Calculated properties

PBEsol on r²SCAN geometries gives interstitial Ti ($\mathrm{Ti_{i}}$) in zirconium carbide (Fm$\bar{3}$m, No. 225) (remark: not checked against measurements) a solution energy of Ti relative to bulk Ti of 6.25 eV.

HSE06 on r²SCAN geometries gives an extra Rh atom in amorphous Al3O3N (charge +2, Fermi level at mid-gap, mean over cells' lowest sites) (remark: not checked against measurements; a learned potential made the glass) a solution energy relative to an isolated Rh atom of -1.55 eV.

optB86b-vdW on r²SCAN geometries predicts that vanadium replacing Ir in iridium oxide (P4$_{2}$/mnm, No. 136) (remark: not checked against measurements) has a solution energy of V relative to bulk V and bulk Ir of -4.61 eV.

PBEsol on r²SCAN geometries gives an interstitial W atom in amorphous hydrogenated silicon nitride, a-SiN:H, containing 20 at.% H (charge state q = +3, electron chemical potential at midgap, average over the cells' most stable sites) (remark: not checked against measurements; the glass is a bond-switching model; the glass settled further in some cells) a solution energy referenced to bulk W of 6.47 eV and a solution energy relative to an isolated W atom of -2.68 eV.